Simulation summary

Task: estimate the DD-PBE0 on HSE06 geometries result for Mg on Ga's site next to Si on Ga's site in beta-Ga2O3 (C2/m) (charge +1, spin 1/2, on the Ga site with 4 O at a mean 1.84 Å and the Ga site with 6 O at a mean 2.00 Å, about C1 symmetry).
Answer: net spin on all the Ga atoms -0.01 electrons, net spin on all the Mg atoms 0.00 electrons, net spin on all the O atoms 1.02 electrons and net spin on all the Si atoms 0.00 electrons